{"formula": "tetragonal SnNi3", "sg": "I4/mmm, no. 139", "case": "-3% biaxial strain in the (110) plane", "xc": "SOGGA", "min. optical phonon freq. at Γ (imag. as negative) [cm-1]": 174.3}
{"formula": "tetragonal Al2InBN4", "sg": "P-42m, no. 111", "case": "at 2.5 GPa", "xc": "DFT-r2SCAN", "min. optical phonon freq. at Γ (imag. as negative) [cm-1]": 215.6, "κ_l,avg (300 K) [W m⁻¹ K⁻¹]": 47.60, "lattice contribution to the thermal conductivity normal to the c axis at 300 K [W m⁻¹ K⁻¹]": 50.45, "lattice thermal conductivity κ_L along c at 300 K [W m⁻¹ K⁻¹]": 41.90, "mean phonon thermal conductivity κ_ph at 300 K, excluding phonon-isotope scattering [W m⁻¹ K⁻¹]": 48.03}
{"formula": "YCuMnGe2", "sg": "I-4m2", "xc": "HISS", "min. optical phonon freq. at Γ (imag. as negative) [cm-1]": 92.22}
{"formula": "orthorhombic Li2CsAs", "sg": "Pmmn, no. 59", "xc": "PET-OMat-S (machine-learned potential)", "min. optical phonon freq. at Γ (imag. as negative) [cm-1]": -31.87}
{"formula": "orthorhombic CoIrRuNb", "sg": "Pmmm, no. 47", "case": "at 4.5 GPa", "xc": "DFT-r2SCAN", "min. optical phonon freq. at Γ (imag. as negative) [cm-1]": 148.0}
{"formula": "Ca2TlIO6", "sg": "R3", "xc": "AM05", "min. optical phonon freq. at Γ (imag. as negative) [cm-1]": 63.85}
{"formula": "orthorhombic SnLi2Se3", "sg": "Imm2, no. 44", "xc": "DFT-PBEsol", "min. optical phonon freq. at Γ (imag. as negative) [cm-1]": 40.89}
{"formula": "monoclinic Nb2MgO6", "sg": "C2/m, no. 12", "xc": "DFT-PBEsol", "min. optical phonon freq. at Γ (imag. as negative) [cm-1]": -74.69, "average electronic part of the relative permittivity": 4.470, "polarization-averaged long-wavelength refractive index": 2.114}